DFT results

iridium (Ir) in Fm3̄m, atomic carbon adsorbed on the (111) surface, stepped (332) slab, no reconstruction, step type: B (close-packed, triangular microfacet), terrace width: 12.5 Å, coverage: 1 C per 8.1 Å of step, site: fcc hollow at step, C–Ir bonds: 2 terrace + 1 step foot | DFT-PBEsol (remark: not checked against measurements; on a coarse k-mesh; may be a saddle) | relative energy ΔE with respect to the preferred site at the step: 0.94 eV